Computed values

r2SCAN meta-GGA gives In₃Pd₂ (P-3m1) a width of hyperbolic range of 0.00 eV and a mean interband ε2 from 800 to 2500 nm of 18.
r2SCAN meta-GGA predicts that Rh₄Mg₃Sc (R-3m) has a width of hyperbolic range of 0.00 eV and a mean interband ε2 from 800 to 2500 nm of 24.
r2SCAN meta-GGA predicts that Pt₂YGe₂ (C2/m) has a width of hyperbolic range of 0.00 eV and a mean interband ε2 from 800 to 2500 nm of 23.
r2SCAN meta-GGA predicts that Ga₂Zn₂Pd₂Mg (R-3m) has a width of hyperbolic range of 0.10 eV and a mean interband ε2 from 800 to 2500 nm of 20.
r2SCAN meta-GGA gives Pt₄Mg₇Ba₃ (C2/m) a width of hyperbolic range of 0.00 eV and a mean interband ε2 from 800 to 2500 nm of 39.
r2SCAN meta-GGA gives In₅CrMg (P4/mmm) a width of hyperbolic range of 0.00 eV and a mean interband ε2 from 800 to 2500 nm of 65.
r2SCAN meta-GGA predicts that ZnNi₂Ge (P4/mmm) has a width of hyperbolic range of 0.00 eV and a mean interband ε2 from 800 to 2500 nm of 14.
r2SCAN meta-GGA gives Au₃CoY₄ (P4/mmm) a width of hyperbolic range of 0.00 eV and a mean interband ε2 from 800 to 2500 nm of 27.